DFT results

r²SCAN+D3(BJ) predicts that LaOAt in P4/nmm has a volume of 27.8 Å³/atom.
PBEsol+SOC gives an iridium dopant on an indium site (IrIn) (site 2 of 2) in gamma-indium(II) selenide in R3m (sublattice concentration 1/14) a net spin moment of the cell of 1.95 μB, a largest spin moment on one atom of 0.898 μB and a largest orbital moment on one atom, in size of 0.369 μB.